[HSEsol] Ag16CdIn15Se16S15I (P1, No. 1): E_f = -0.5 eV atom⁻¹
[r2SCAN] Sc4C3 (I-43d, No. 220): E_f = -0.6 eV atom⁻¹